{"formula": "the reaction Mo((CH3)3CN)2(N(CH3)2)2* → Mo((CH3)3CN)2(CH3NCH2)(N(CH3)2)* + H* on Mo/N-terminated β-Mo2N(001)", "xc": "RPBE//rev-vdW-DF2", "remark": "this method puts whole depositions too far uphill; the program warned about an electronic state", "ΔE of reaction with adsorbates at infinite separation [eV]": 0.10}
{"formula": "hydrogenated amorphous silicon carbide (SiC:H) with 42% H (modelled as Si40C44H60)", "case": "reaction Si-C + H2O → Si-OH + H-C of one molecule with one Si-C bond, at one 1.9 Å bond picked for a low transition state, with the attacked Si bonded to 4 C, and the leaving C to 4 Si at angles of 86°, 121° and 122° to the bond", "xc": "r2SCAN on r2SCAN+rVV10 geometries", "remark": "the same calculation in r2SCAN+rVV10 missed its lab check on reaction energies; the glass is a bond-switching model", "ΔE_rxn (vs. free molecule + empty glass, negative = favourable) [eV]": 0.92}
{"formula": "loss of I from the adsorbed amidinate complex Al(Me-amd)I to form Al(Me-amd)* + I* on RhAl(110) with a mixed Al–Rh top layer", "case": "Me-amd: N,N'-dimethylacetamidinate", "xc": "RPBE//rev-vdW-DF2", "remark": "this method puts whole depositions too far uphill; a pose with a barely broken bond is lower", "ΔE of reaction with adsorbates at infinite separation [eV]": -0.42}
{"formula": "decomposition of adsorbed SiBr3N(CH3)2 to adsorbed SiBr2N(CH3)2 and adsorbed Br on the silicon-terminated (10-11) face of hexagonal MoSi2", "xc": "rev-vdW-DF2", "remark": "not checked against measurements; the surface itself rearranges", "ΔE of reaction with adsorbates at infinite separation [eV]": -1.40}
{"formula": "cleavage of SiI2CH2CHCH2* into CH2CHCH2* and SiI2* on MnP-type RhSi(011) terminated by Si (axis convention b < a < c)", "xc": "r2SCAN+rVV10//rev-vdW-DF2", "remark": "not checked against measurements", "ΔE of reaction with adsorbates at infinite separation [eV]": -0.09}
{"formula": "reaction CH2CHCH(CH2)O* + O* → CH2CH(O)CHCH* + OH* on the Mo(110) surface", "xc": "RPBE//rev-vdW-DF2", "remark": "not checked against measurements", "ΔE of reaction with adsorbates at infinite separation [eV]": 0.52}
{"formula": "a-SiO2 slab with 4.1 surface OH per nm²", "case": "reaction O-H* + Ru(tmm)(CO)3 → O-Ru(CO)3(tmm·H)* (Ru(tmm)(CO)3 = tricarbonyl(trimethylenemethane)ruthenium) at a full inhibitor layer of trimethoxy(propyl)silane (bound by Si(nPr)(OMe)3 + H* → SiC5H13O2* + CH4O; 2.8 per nm²), less one molecule per cell,, 1.45 nm² supercell", "xc": "HSE06-D3(BJ)//r2SCAN+rVV10", "remark": "not checked against measurements; one patch of a glass that a learned potential made; the slab has a lower form", "final-state energy with products adsorbed, relative to reactants at infinite separation [eV]": -0.22}
{"formula": "Al(N(CH3)2)2Cl* → Al(N(CH3)2)2* + Cl* on the Al/Sc-terminated Al3Sc(111) surface", "xc": "rev-vdW-DF2", "remark": "this method puts whole depositions too far uphill", "ΔE of reaction with adsorbates at infinite separation [eV]": 0.07}
{"formula": "the reaction Ir(cod)* + O* → Ir(cyclo[CCH2CH2CHCHCH2CH2CH])* + OH* on Ir(111)", "case": "cod: 1,5-cyclooctadiene", "xc": "rev-vdW-DF2", "remark": "this method puts whole depositions too far uphill", "ΔE of reaction with adsorbates at infinite separation [eV]": 0.09}
{"formula": "the reaction NH3* + O* → NH2* + OH* on Rh(111) precovered with 9.9 O per nm²", "case": "1.01 nm² cell", "xc": "optB88-vdW//rev-vdW-DF2", "remark": "not checked against measurements; the layer rearranges into a higher form than its reference, and a lower one may exist; the search may have missed a lower arrangement of the layer", "ΔE of reaction with adsorbates at infinite separation [eV]": 0.67}
{"formula": "bond scission in adsorbed SiFI2 yielding SiI2* + F* on the Si/Ti-terminated (131) plane of the C54 polymorph of TiSi2 (Miller indices for a < b < c)", "xc": "r2SCAN+rVV10//rev-vdW-DF2", "remark": "not checked against measurements", "ΔE of reaction with adsorbates at infinite separation [eV]": -0.05}
{"formula": "reaction (MeCp)* + O* → cyclo[C(CH2)CHCHCHCH]* + OH* on Pt(111)", "xc": "RPBE//rev-vdW-DF2", "remark": "not checked against measurements", "ΔE of reaction with adsorbates at infinite separation [eV]": -0.22}
{"formula": "the reaction Al(EtCp)(CH3)2* → Al(CH3)2* + (EtCp)* on Al/Ni-terminated NiAl(110)", "xc": "rev-vdW-DF2", "remark": "this method puts whole depositions too far uphill", "ΔE of reaction with adsorbates at infinite separation [eV]": -0.31}
{"formula": "reaction CCHCCHO* + O* → CCHCCO* + OH* on the Ru(10-15) surface", "xc": "RPBE//rev-vdW-DF2", "remark": "not checked against measurements", "ΔE of reaction with adsorbates at infinite separation [eV]": 0.43}
{"formula": "surface dissociation step CH3C(CH)N* + * → CH3CCH* + N* on Co/Si-terminated CoSi(100)", "xc": "RPBE//rev-vdW-DF2", "remark": "not checked against measurements", "ΔE of reaction with adsorbates at infinite separation [eV]": 0.75}
{"formula": "reaction tmeda* → CH3N(CH3)CH2CHN(CH3)CH3* + H* on Ni(111)", "case": "tmeda: tetramethylethylenediamine", "xc": "optB88-vdW//rev-vdW-DF2", "remark": "not checked against measurements", "ΔE of reaction with adsorbates at infinite separation [eV]": -0.15}